compound & space group & functional & divalent-to-trivalent valence transition energy [eV per ion] & volume reduction of the trivalent state relative to the divalent state [%] \\
\hline
Ba$_{2}$Eu$_{2}$N$_{2}$O & #139 & r2SCAN+U & 0.27 & -1.2 \\
EuSe$_{2}$Tl & #166 & r2SCAN+U & -0.52 & -2.1 \\
EuFeO$_{2}$ & #123 & r2SCAN+U & 0.71 & 7.5 \\
EuIrNi & #74 & r2SCAN+U & 0.09 & 3.3 \\
CuEuPt$_{4}$ & #187 & r2SCAN+U & 0.37 & 1.7 \\
BClEu$_{2}$H$_{6}$ & #8 & r2SCAN+U & 2.02 & 3.4 \\
LaSbSm & #139 & r2SCAN+U & 0.02 & 10.9 \\
Eu$_{4}$IrPt$_{3}$ & #25 & r2SCAN+U & 0.19 & 12.1 \\